Calculated properties

The (1 0 0) face of CaO6SrTi2 (I-42m) (slab thickness = 10.8 Å) was studied in DFT-PBE, where its ionization potential (IP) equals 6.2 eV.

Within DFT-PBE, P substituting for O (next to 2 Nb) in ZrNbO4 (P-4m2) (1 in 16) is found to have a c lattice constant of 5.600 Å, an average bond length at the dopant site (2 nearest neighbors) of 2.434 Å and a lattice volume change on a per-atom basis of 9.697 %.

Within DFT-PBE, HfWO4 (P4/mmm) is found to have a cell length a of 3.577 Å, a c lattice constant of 4.928 Å, a crystal density of 11.23 g/cm³, a mean nearest-neighbour (NN) spacing of 2.153 Å and a minimum atomic pair distance r_min of 2.144 Å.

The (10-11) surface of ilmenite CdTiO3 (R-3) (8.7 Å film) was studied in DFT-PBEsol, where its mean nearest-neighbour (NN) spacing equals 1.905 Å, its z_max − z_min of the slab's atomic positions equals 8.061 Å and its minimum atomic pair distance r_min equals 1.759 Å.

The (1 0 0) face of IrSSb (Pmn21) (slab thickness = 3.8 Å) was studied in DFT-HSE06, where its theoretical bandgap equals 0.6 eV.

Within SevenNet-l3i5 (machine-learned potential), HfN2W (P-6m2) is found to have a G_H of 102.0 GPa, an E_VRH of 280.6 GPa, an elastic tensor component C11 of 495.5 GPa, an elastic tensor component C12 of 318.9 GPa, an elastic tensor component C13 of 285.8 GPa and an elastic tensor component C33 of 598.6 GPa.

A 2D slab of BiGeScTe4 (R3m) (1L) was studied in r²SCAN+rVV10, where its cleaving energy equals 0.4 J/m².

In4O12ScY3 (R3) was studied in SevenNet-0 (machine-learned potential), where its E_form equals -2.6 eV per atom.

A neutral Te vacancy (VTe) (next to 2 Bi and 1 Sb) in a sheet of BiSbSeTe2 (supercell size: 20 atoms) was studied in DFT-PBEsol, where its out-of-plane distance between the outermost atoms equals 7.081 Å, its average outward movement of the atoms coordinating the defect site equals -0.094 Å and its maximum change in position of a host atom equals 0.233 Å.

A 2D slab of BrGaS (Pmmn) (2-layer-thick film) was studied in MS2, where its E_vac − E_CBM equals 4.9 eV.

Within DFT-PBEsol, the (10-10) surface of CoAl (R-3m) (6.2 Å film) is found to have a net magnetic moment μ of 0.3 μB/atom.

SSeZr (C2/m) was studied in r²SCAN+D3(BJ), where its mean interlayer d-spacing equals 6.035 Å.

Within DFT-PBE, a (100) film of ZrO2 (about 8 Å thick, with Se for the outermost O) (remark: doubtful: the cells may differ in a second way, such as a distortion that only some of them made, so their differences needn't come from the stated change) is found to have an ionization potential (IP) of 6.5 eV.

In substituting for Sn in SnSiO4 (Cmmm) (1 in 4) was studied in PET-OMat-S+D3(BJ) (machine-learned potential), where its substitution energy equals 2.1 eV.

A sheet of HfTiSe4 (C2/m) (2 layers) was studied in DFT (LDA), where its electron work function equals 5.6 eV.

The (11-20) surface of Si2CGe (R3m) (8.3 Å film) was studied in PET-OMAD-S (machine-learned potential) (remark: doubtful: the cell, or its vacuum, may be too small for this result), where its surface energy σ equals 0.7 J/m².

CsCl-type RuTi was studied in DFT-PBE, where its D(E) averaged from about 0.2 eV below to about 0.2 eV above E_F equals 0.265 states/eV per atom and its mean Fermi velocity ⟨v_F⟩ equals 6.728 10⁵ m/s.

NaCl-type strontium sulfide was studied in DFT-PBE, where its G_H equals 32.28 GPa, its E_VRH equals 79.37 GPa, its elastic tensor component C11 equals 108.3 GPa, its elastic tensor component C12 equals 19.16 GPa, its elastic tensor component C44 equals 25.96 GPa and its VRH Poisson's ratio equals 0.229.

The (11-20) face of ordered HgSe0.5Te0.5 (P3m1) (slab thickness = 9.1 Å) was studied in DFT-PBE, where its ionization potential (IP) equals 5.3 eV.

The (11-20) surface of InGaAl2N4 (P3m1) (4.8 Å film) was studied in DFT-PBE, where its ionization potential (IP) equals 5.3 eV.

The (0 0 1) face of α-O4Sr2V (I4/mmm) (slab thickness = 12.6 Å) was studied in DFT-PBEsol, where its electron work function equals 1.8 eV.

Within PET-OMAD-S (machine-learned potential), the (11-20) face of Mg2N2Sr (P-3m1) (slab thickness = 7.3 Å) is found to have a surface energy σ of 1.4 J/m².

A neutral Co vacancy (Vac_Co) in CoSiV (I-4m2) ((001) biaxial strain ε = -1% (indexed on the ordered crystal's axes), 24 atoms per cell, elemental reference states) was studied in DFT-PBEsol, where its ΔE_f equals 3.1 eV.

Within DFT (LDA), beta-molybdenum disilicide is found to have a theoretical bandgap of 0.0 eV.